Computed values

[rev-vdW-DF2] Sn4S2SeTe in Pm: formation energy per atom = -0.46 eV/atom
[PBE] CrFe2Ni in P4mm, #99: formation energy per atom = 0.06 eV/atom
[r2SCAN] Ba2TiRuO6 in P4/mmm (remark: doubtful): formation energy per atom = -2.72 eV/atom
[LDA] WTiSiGe in Pmm2, #25 (remark: doubtful: it includes the strain energy of another functional's geometry): formation energy per atom = -0.27 eV/atom